Computed values

| compound | case | method | remark | max. recoil KE of any N slab atom [eV] | max. recoil KE of any H slab atom [eV] | max. recoil KE of any Cl slab atom [eV] |
|---|---|---|---|---|---|---|
| β-phase Si3N4(0001) bearing NH2 and NH at 6.0 and 6.0 per nm², after addition of HCl at 2.7 per nm² | one impact of a neutral 25 eV Ar atom, incident along the normal, on a line that passes 1.67 Å from Cl 1.9 Å above the top and 1.51 Å from H 0.5 Å above the top, slab at 0 K | r2SCAN molecular dynamics | one trajectory, not a mean | 3.46 | 1.33 | 4.12 |